{"compound": "AlLu3O6", "space_group": "R-3, No. 148", "method": "HSE", "theoretical least direct gap [eV]": 6.26, "density [g/cm³]": 8.65, "energy above competing phases [meV/atom]": 34}